Within r2SCAN meta-GGA, aluminum at the coherent interface between Rh(111) and Ru(0001) (lowest-energy site, 1 solute atom per 0.75 nm², 1:1 coincidence of surface unit cells, 0° in-plane rotation, Ru strained by -0.6% and -0.6%) (remark: an idealized interface, with no sites tried inside the Ru) is found to have a nearest Rh neighbour distance from the Al solute of 2.67 angstrom, a q_Bader of the Al solute of 2.09 e and a V_Voronoi of the Al solute of 13.7 Å³.